formula, symmetry, system, theory, remark, result
rutile TiO2, "P42/mnm, tetragonal", "Mg_Ti, charge -1, spin 1/2, about Cs symmetry, nucleus: Ti with 6 O at 1.91 to 2.02 Å, 4.54 Å from the atom with the most spin, mean of 2 alike", DD-PBE0 on HSE06 geometries, this charge is never the stable one, A_iso(⁴⁷Ti) -0.27 MHz; A_dip(⁴⁷Ti) (A∥ = A_iso + 2A_dip) -0.19 MHz; ⁴⁷Ti QCC -18.3 MHz; net spin within the atom's Voronoi cell 0.000 electrons
beta-Si3N4, P63/m, "Ti on Si's site, charge -1, spin 1/2, about Cs symmetry, nucleus: Ti with 4 N at 1.93 to 1.99 Å, part of the defect and with the most spin", DD-PBE0 on HSE06 geometries, "transition-metal guests' couplings missed their lab check; much of the isotropic part may be the PAW potential's error; the orbital term is left out, and may be large", A_iso(⁴⁷Ti) 34.1 MHz